Ti3TeSe (No. 63)
functional: HSE06+D3(BJ)
ΔEf: -0.86 eV/atom

RhMo2NbTa2 (No. 139)
functional: r2SCAN+SOC
ΔEf: -0.29 eV/atom

NbZr3O8 (No. 215)
functional: DFT-LDA
ΔEf: -3.56 eV/atom

Ta4Bi3InO16 (No. 1)
functional: HSE06 hybrid DFT
ΔEf: -2.28 eV/atom